DFT results

Task: estimate the DD-RSH-CAM result for the La_Mg defect in ordered Mg0.5Zn0.5O (Pmc21, #26) (atomically ordered alloy).
Answer: nearest-neighbour La–O distance, charge state +1 2.23 Å and Δr(La) from the lattice site, q = +1 0.04 Å